First-principles data

Task: estimate the HSE06 result for an O vacancy holding one H (charge 0; as H on metal; the missing O was bonded to 1 In and 3 Zn; nearest metals Zn at 2.0 Å, Zn at 2.3 Å, Zn at 2.3 Å, In at 2.4 Å and Zn at 2.7 Å) in amorphous In-Zn oxide (In:Zn = 1:2) (remark: not checked against measurements; a learned potential made the glass; it may ionize in a larger cell).
Answer: energy of charge state q minus the mean energy of states q−1 and q+1 (q is never stable when positive) 0.35 eV